First-principles data

The Zn_Ga defect in wurtzite GaN (defects of charge -1 at 1×10²⁰ cm⁻³, 300 K, single-mode relaxation time approximation, no scattering by free electrons or holes) was studied in r2SCAN + T-matrix and Boltzmann transport (remark: this method missed its lab check on dopants that give free carriers; the defect's scattering is probably a little low), where its ν at 50% cumulative κ_L equals 2.7 THz and its phonon mean-free-path threshold below which 50% of heat conduction occurs equals 580 nm.
the gas-phase reaction YF → Y + F was studied in ωB97M-V//PBE0-D3(BJ) in PySCF (remark: not checked against measurements), where its BDE at 298 K equals 665.5 kJ mol⁻¹.
Within HSE06 on r2SCAN geometries, an H atom (neighbours Zn at 1.81 Å (which has 3 O), In at 1.97 Å (4 O); nearest O at 2.79 and 2.97 Å) at an O vacancy holding one H (charge +1; as H on metal; the missing O was bonded to 1 In, 1 Ga and 1 Zn; nearest metals Zn at 1.9 Å, In at 2.2 Å, Zn at 2.7 Å, Ga at 2.9 Å and In at 3.2 Å) in low-density a-InGaZnO₄ model with ρ = 5.24 g·cm⁻³ (remark: such values missed their lab check, which had only other elements; a learned potential made the glass) is found to have a nuclear quadrupole coupling constant C_Q of ²H of 0.056 MHz and an asymmetry parameter of the nuclear quadrupole interaction of 0.07.
Within HSE06 on r2SCAN geometries, an In atom (bonded to 5 O; to 6 O without the defect; 2.44 Å from the defect) at an O vacancy holding one H (charge +1; as H on metal; the missing O was bonded to 2 In and 1 Ga; nearest metals Ga at 1.9 Å, In at 2.2 Å, In at 2.4 Å, Ga at 3.0 Å and Ga at 3.4 Å) in amorphous In-Ga oxide (In:Ga = 1:2) (remark: such values missed their lab check, which had only other elements; a learned potential made the glass) is found to have a ¹¹⁵In quadrupole coupling C_Q (eQV_zz/h) of -124 MHz.
the gas-phase dissociation WClBr2⁻ → WBr2 + Cl⁻ was studied in ωB97M-V//ωB97X-D3(BJ) (remark: not checked against measurements), where its 0 K dissociation energy equals 2.89 eV.
Within LAK + Landauer transport, N at the 52.2° Σ75 (3 4̄ 0)/(2 1̄1 10) asymmetric GB in bcc Mo (lowest arrangement found, 1.34 solute atoms per nm²) (remark: the same calculation in r2SCAN missed its lab check on pure metals' clean boundaries) is found to have a segregation-induced change in GB specific resistance of 0.064 fΩ m², a RA of 1.06 fΩ m², a mean reflection coefficient for electrons arriving from the (3 4̄ 0) grain of 55.1 %, a mean reflection coefficient for electrons arriving from the (2 1̄1 10) grain of 54.4 % and a G/A (Landauer) of 0.5146 ×10¹⁵ S/m².
The anti-phase boundary on the (110) plane in GaAs in F4̄3m, no. 216 (translation state displaced in-plane from the ideal structure, recurring with a period of 30 Å) was studied in r2SCAN meta-GGA (remark: not checked against measurements), where its theoretical band gap of the unfaulted crystal equals 0.958 eV.
A Cl atom (bonded to Al, and to Al of the surface) of intact adsorbed AlMe2Cl on NiAl(110) (clean surface) (θ = 1.08 nm⁻²) was studied in PBEsol ΔSCF on r2SCAN+rVV10 geometries (remark: not checked against measurements), where its core-level Cl 2p3/2 binding-energy shift (relative to Cl bonded to Al in gaseous AlMe2Cl, after adding the adsorbate-free surface's work function) equals -1.86 eV.